formula	space group	method	result
γ-AlO(OH)	Cmc2_1, #36	r2SCAN+rVV10	total magnetic moment per atom 0.00 μ_B/atom
Na2MgZnH6	R-3, #148	r²SCAN	ΔHf -0.17 eV per atom